With r2SCAN+U+rVV10 shifted to the HSE06 gap, we obtain for WTlRbCl6 in #163 a static index of refraction (electronic only) of 1.93, an electronic dielectric constant of 3.72, a refractive index at a wavelength of 589 nm of 2.03, a static electronic birefringence of 0.044, an optical anisotropy Δn (589 nm) of 0.021 and a photon energy at which the direct absorption coefficient reaches 1 μm⁻¹ of 2.49 eV. With r2SCAN+rVV10 shifted to the HSE06 gap, we obtain for Cs3H2Br in #164 a static index of refraction (electronic only) of 1.67, an electronic dielectric constant of 2.79, a refractive index at a wavelength of 589 nm of 1.71, a static electronic birefringence of 0.010, an optical anisotropy Δn (589 nm) of 0.013 and an Abbe no. of 22. Calculations on HfCaSiO5 in #15 with r2SCAN shifted to the HSE06 gap yield a static index of refraction (electronic only) of 1.79, an electronic dielectric constant of 3.19, a refractive index at a wavelength of 589 nm of 1.81, a static electronic birefringence of 0.052, an optical anisotropy Δn (589 nm) of 0.056 and an Abbe no. of 55. With r2SCAN shifted to the HSE06 gap, we obtain for TcK2Cs3O6 in #12 a static index of refraction (electronic only) of 2.11, an electronic dielectric constant of 4.47, a refractive index at a wavelength of 589 nm of 2.29, a static electronic birefringence of 0.093, an optical anisotropy Δn (589 nm) of 0.166 and an Abbe no. of 6.8.